Computed values

Ni₄PdAg₃ [Fmmm, No. 69] / EAM (force field) / G_Hill: 37.00 GPa / polycrystalline Young's modulus (Hill): 101.6 GPa / highest Gamma-point phonon wavenumber of the calculated cell: 232.5 cm-1 / ΔE_mix vs. Fmmm Pd₅Ag₃ and Fmmm Ni₅Ag₃: 3.672 meV/atom / Voigt-Reuss-Hill Poisson ratio ν_VRH: 0.373 / aggregate compressional wave velocity VP: 4.331 km/s
Sc₃S₄ [Cmmm, No. 65] / WC / formation energy: -2.21 eV atom⁻¹
γ-H₄NI, sheet, 2 layers thick / LDA / electron affinity: 2.81 eV
BaIr₂BAs [I4mm, No. 107], (100) surface, d_slab = 11.9 Å / r²SCAN / electronic DOS in a window of about ±0.2 eV centered on the Fermi energy: 0.330 states/eV per atom